When the first intermediate in the aqueous cleavage of the Si-Si bond of SiHF-Si on an edge of a ten-atom cage cut from silicon and capped with H, as on a (100) face (a cluster model of silicon) by water (helped by NH3) (3 further explicit waters, etchant at 1 mol/L, associative path; at this point: adduct) is calculated with ωB97M-V/SMD//B3LYP-D4, the Wiberg index of the scissile Si–Si bond to the leaving group is 0.75, the charge of the central Si in Knizia's intrinsic atomic orbital scheme is 0.97 e, the IAO atomic charge on the departing Si atom is -0.11 e and the WBI of the newly formed Si–O bond is 0.69.
We ran ωB97M-V/SMD//B3LYP-D4 on the first transition state in the aqueous oxidation of the Si-Si bond of SiH3-SiH3 (a cluster model of silicon) by H2O2 (2 further explicit waters, etchant at 1 mol/L, multistep oxidation; at this point: Si-O forms) and found that its Wiberg index of the scissile Si–Si bond to the leaving group is 1, its charge of the central Si in Knizia's intrinsic atomic orbital scheme is 0.37 e and its IAO atomic charge on the departing Si atom is 0.45 e.